Simulation summary

[HSE06] diamond-cubic germanium (space group #227), pair made of an O interstitial and S at a substitutional site, at the measured lattice, charge +1, spin 1/2, about C1 symmetry, nucleus: Ge with 3 Ge at 2.43 to 2.45 Å, with the most spin (remark: the isotropic part lacks core polarization): smallest-magnitude principal value of the ⁷³Ge hyperfine tensor = -159 MHz, ⁷³Ge A-tensor principal component (second largest in magnitude) = -159 MHz, ⁷³Ge A-tensor eigenvalue of largest magnitude = -220 MHz